crystal, space group, system, method, remark, result
AlAsGa5P5, P3m1, -, DFT-PBEsol, doubtful, electron effective mass 0.16 m_e
C4H10Se, P21, at 2 GPa, mTASK, -, calculated band gap 5.35 eV
Ca2PtRh3, R-3m, at 7.5 GPa, PET-OMat-S (machine-learned potential), -, volume 17.3 Å³/atom
Se5TaTe3W3, P3m1, -, r²SCAN+rVV10, -, density of states within about 0.4 eV of the Fermi level 0.453 states/eV per atom
ordered Sn0.75Si0.25O2, I-42m, -, DD-RSH-CAM, -, calculated band gap 4.25 eV
ordered In0.25Ga0.25Al0.5Sb, P222, -, OFR2, -, volume 23.9 Å³/atom
TiRu2Ni3Al4, P4mm, -, AM05, doubtful: it includes the strain energy of another functional's geometry, formation energy -0.66 eV/atom
BaCa2O9Sc4, R-3m, -, DFT-PBEsol, -, calculated smallest direct gap 2.575 eV
Co2Ga2Ge, P-3m1, +1% biaxial strain in the (0001) plane, PET-OMat-S (machine-learned potential), -, "energy relative to the unstrained cell 2.545 meV/atom; mean in-plane stress, positive in tension 2.829 GPa"
IrMoO5, Amm2, at 4 GPa, MS-B86bl, -, density of states within about 0.2 eV of the Fermi level 0.242 states/eV per atom
Hg2KSb2Tl, P-3m1, -, DFT-r2SCAN, -, lowest optical phonon at the zone centre (negative if imaginary) 17.94 cm⁻¹
ordered TaTe0.25S1.75, R3m, -, r²SCAN+rVV10, -, density 7.067 g/cm³; mean distance to the nearest neighbour 2.495 Å; lattice constant a 6.749 Å; lattice constant c 19.22 Å; mean distance from the Ta site to its 6 nearest neighbours 2.514 Å